First-principles data

Q: What does r2SCAN give for a Sr–Mg defect pair (Sr(Hf)–Mg(Hf)) in hafnium zirconate (HfZrO4) (space group Pc, #7) (an ordered alloy, in its lowest form at each charge) (remark: not checked against measurements)?
A: The V_rel (q = 0) is 12.1 Å^3, the dE_f/dε for biaxial strain in the (001) plane, tension positive, q = 0 is -70 meV/% and the strain derivative of the defect formation energy under uniaxial tension along [100], charge state 0 is -8 meV/%.

Task: estimate the DD-r²SCAN result for a Ga–F defect pair (Ga(Mg)–F(O)) in B1 magnesium monoxide (in its lowest form at each charge) (remark: not checked against measurements).
Answer: V_rel (q = 0) 11.7 Å^3, dE_f/dε for biaxial strain in the (001) plane, tension positive, q = 0 -184 meV/% and strain derivative of the defect formation energy under uniaxial tension along [110], charge state 0 -86 meV/%

Task: estimate the r2SCAN result for a vacancy–Fe defect pair (v(In)–Fe(In)) in zinc-blende indium monophosphide (in the lowest form on its migration path) (remark: a rival form or path lies close; this method missed its lab check).
Answer: trace of the relaxation volume tensor for q = -3, EF at the VBM -30.4 Å^3 and ΔV_rel (q = -3, EF = EC) -71.4 Å^3

Q: What does r2SCAN give for an interstitial H atom in hafnium diboride (HfB2) (space group P6/mmm, #191) (most stable site, H next to 1 B) (remark: rough, from a coarse k-mesh)?
A: The Ω_rel is 2.3 Å^3.

Q: What does r2SCAN give for a H–Hf defect pair (H(i)–Hf(Y)) in cubic yttrium(III) oxide (in its lowest form at each charge) (remark: the pair may not be bound; not checked against measurements)?
A: The trace of the relaxation volume tensor for q = +2, EF at the VBM is -3.4 Å^3, the ΔV_rel (q = +2, EF = EC) is 5.3 Å^3, the minimum dE_f/dε over defect orientations for biaxial tensile strain in the (001) plane, q = +2, EF at the VBM is 22 meV/%, the maximum dE_f/dε over defect orientations for biaxial tensile strain in the (001) plane, q = +2, EF at the VBM is 47 meV/%, the strain sensitivity of the defect formation energy under [110] uniaxial tensile stress, signed minimum over orientations (q = +2, Fermi level at VBM) is -8 meV/% and the strain coefficient of the formation energy (tension positive) for uniaxial loading along [110] with free lateral relaxation, most positive over orientations, charge +2, Fermi level at EV is 36 meV/%.

Task: estimate the HSE06 result for a Sn–Fe defect pair (Sn(Ga)–Fe(Ga)) in β-gallia (space group C2/m, #12) (in its lowest form at each charge) (remark: not checked against measurements).
Answer: V_rel (q = 0) 10.7 Å^3

Q: What does r2SCAN give for a vacancy–N defect pair (v(Al)–N(i)) in Al2Ti (space group Cmmm, #65) (vacancy on the 4j Al site, with the a axis shorter than b)?
A: The point-defect relaxation volume from a 216-site supercell calculation is 0.4 Å^3, the distance from the point-defect atom to the closest aluminum atom is 1.94 Å, the distance from the N defect atom to the center of the vacant site is 2.12 Å and the net atomic charge of the N defect atom from Bader analysis is -2.22 e.

Task: estimate the DD-r²SCAN result for a P–Cl defect pair (P(Si)–Cl(C)) in 4H-carborundum (space group P63mc, #186) (in its lowest form at each charge) (remark: not checked against measurements).
Answer: trace of the relaxation volume tensor for q = +2, EF at the VBM 10.4 Å^3, ΔV_rel (q = +2, EF = EC) 11.4 Å^3, biaxial strain coefficient of the formation energy ((001) plane, tensile strain positive) in charge state +2, Fermi energy at the valence-band maximum -366 meV/%, strain sensitivity of the defect formation energy under [100] uniaxial tensile stress, signed minimum over orientations (q = +2, Fermi level at VBM) -168 meV/% and strain coefficient of the formation energy (tension positive) for uniaxial loading along [100] with free lateral relaxation, most positive over orientations, charge +2, Fermi level at EV -103 meV/%

Task: estimate the DD-r²SCAN result for a N–Sc defect pair (N(i)–Sc(Al)) in wurtzite aluminium nitride (space group P63mc, #186) (in its lowest form at each charge) (remark: not checked against measurements).
Answer: V_rel (q = 0) 16.1 Å^3, dE_f/dε for biaxial strain in the (001) plane, tension positive, q = 0 -443 meV/%, rate of change of the formation energy with uniaxial-stress tensile strain along [100], q = 0, lowest value over orientations -198 meV/% and rate of change of the formation energy with uniaxial-stress tensile strain along [100], q = 0, highest value over orientations -137 meV/%

Q: What does HSEsol give for a Ta–Ga defect pair (Ta(Sn)–Ga(Sn)) in rutile tin(IV) oxide (in its lowest form at each charge) (remark: not checked against measurements)?
A: The V_rel (q = 0) is -6.5 Å^3, the dE_f/dε for biaxial strain in the (001) plane, tension positive, q = 0 is 73 meV/% and the strain derivative of the defect formation energy under uniaxial tension along [100], charge state 0 is 15 meV/%.

Task: estimate the HSE06 result for a Ti-on-Zn substitution in sphalerite zinc monoselenide (in its lowest form at each charge) (remark: not checked against measurements).
Answer: V_rel (q = 0) 8.7 Å^3, dE_f/dε for biaxial strain in the (001) plane, tension positive, q = 0 -29 meV/% and strain derivative of the defect formation energy under uniaxial tension along [110], charge state 0 -14 meV/%

Task: estimate the HSE06 result for a W–Ba defect pair (W(Hf)–Ba(Hf)) in baddeleyite-type hafnium dioxide (in its lowest form at each charge) (remark: not checked against measurements).
Answer: trace of the relaxation volume tensor for q = -1, EF at the VBM 19.8 Å^3 and ΔV_rel (q = -1, EF = EC) 19.7 Å^3